DFT results

With DFT-PBEsol, we obtain for LuAsS2 [Cm] (remark: doubtful) a mean electronic relative permittivity of 8.101 and a long-wavelength refractive index (mean over directions) of 2.846.
With DFT-PBEsol, we obtain for SrBaNaO6I [F-43m] a mean electronic relative permittivity of 3.592, a long-wavelength refractive index (mean over directions) of 1.895 and a birefringence (extraordinary less ordinary index) of 0.000.
With DFT-PBEsol, we obtain for Au4Fr4SeS3 [Imm2] a mean electronic relative permittivity of 4.728 and a long-wavelength refractive index (mean over directions) of 2.174.
With DFT-PBEsol, we obtain for Al2InLaN4 [I-4] (remark: doubtful) a mean electronic relative permittivity of 7.136 and a long-wavelength refractive index (mean over directions) of 2.671.
With DFT-r2SCAN, we obtain for Ba3Sr2N2S2 [Cm] (remark: doubtful) a mean electronic relative permittivity of 5.556 and a long-wavelength refractive index (mean over directions) of 2.357.
Calculations on PtZnO3 [R3c] with r²SCAN+D3(BJ) (remark: doubtful) yield a mean electronic relative permittivity of 8.995 and a long-wavelength refractive index (mean over directions) of 2.999.
Calculations on TiAg2BeSe4 [I-4] with HLE16 yield a mean electronic relative permittivity of 7.369 and a long-wavelength refractive index (mean over directions) of 2.715.
With DFT-r2SCAN, we obtain for Pd2Rb3CsTe4 [C2] (remark: doubtful) a mean electronic relative permittivity of 6.569 and a long-wavelength refractive index (mean over directions) of 2.563.